{"compound": "orthorhombic KMn3Fe2O8(OH)3", "space_group": "Cmc21, no. 36", "method": "r2SCAN+U", "net magnetization [μB per atom]": 0.00}
{"compound": "monoclinic CuMgNiCoSe4", "space_group": "P21/m, no. 11", "method": "r2SCAN+rVV10", "remark": "the magnetic order is undecided", "net magnetization [μB per atom]": 0.05}
{"compound": "tetragonal PbTiO4", "space_group": "P4/nbm, no. 125", "method": "r2SCAN+rVV10", "net magnetization [μB per atom]": 0.00}
{"compound": "orthorhombic Ba2La2NiAs4", "space_group": "Ibam, no. 72", "method": "DFT (r2SCAN)", "net magnetization [μB per atom]": 0.00}
{"compound": "tetragonal FeRhGa2", "space_group": "I4/mmm, no. 139", "method": "DFT (r2SCAN)", "net magnetization [μB per atom]": 0.00}
{"compound": "In2TeSe5", "space_group": "P3m1", "method": "r2SCAN+rVV10", "net magnetization [μB per atom]": 0.00}
{"compound": "rhombohedral CuNiO3", "space_group": "R3c, no. 161", "method": "DFT (r2SCAN)", "net magnetization [μB per atom]": 0.20}
{"compound": "orthorhombic GeSe2", "space_group": "Pmc21, no. 26", "method": "r2SCAN+rVV10", "net magnetization [μB per atom]": 0.00}
{"compound": "rhombohedral Ti7Ru5Os4Sb4", "space_group": "R3m, no. 160", "method": "DFT (r2SCAN)", "net magnetization [μB per atom]": 0.00}
{"compound": "orthorhombic TaGe", "space_group": "Cmcm, no. 63", "method": "DFT (r2SCAN)", "net magnetization [μB per atom]": 0.00}
{"compound": "monoclinic LiAg2F6", "space_group": "Pc, no. 7", "method": "DFT (r2SCAN)", "remark": "the magnetic order is undecided", "net magnetization [μB per atom]": 0.00}
{"compound": "rhombohedral Ge2Bi5", "space_group": "R-3m, no. 166", "method": "r2SCAN+rVV10", "net magnetization [μB per atom]": 0.00}